{"formula": "amorphous Al₂O₃ film surface with an areal OH density of 7.2/nm²", "case": "MoCl5 adsorbed on a full inhibitor layer of CF3C2H4SH (bound by CF3C2H4SH + OH* → C3H4SF3* + H2O; 2.7 per nm²), less one molecule per cell,, 1.11 nm² surface unit cell", "xc": "r2SCAN+rVV10", "remark": "one patch of a glass that a learned potential made; the slab has a lower form", "minimum Cl(molecule)–H(surface) distance [Å]": 2.12, "closest Mo···S contact, Mo of the molecule to S of an inhibitor [Å]": 2.49, "height of the precursor Mo atom above the topmost heavy atom of the undisturbed layer [Å]": -1.9, "sum of the Bader net atomic charges over the adsorbed molecule [e]": -0.46}
{"formula": "SiOCH model surface of methylated a-SiO₂ (2.8 Si-CH₃/nm², 1.4 OH/nm²)", "case": "trichloro(propyl)silane adsorbed, 1.45 nm² surface unit cell", "xc": "r2SCAN+rVV10", "remark": "one patch of a glass that a learned potential made; the slab may have a lower form", "minimum Cl(molecule)–H(surface) distance [Å]": 2.34, "sum of the Bader net atomic charges over the adsorbed molecule [e]": 0.02}